r2SCAN meta-GGA run on CrFe₄Co (P4/mmm, tetragonal) finished: μ0M = 1.91 T, spin polarization at the Fermi level = 6 %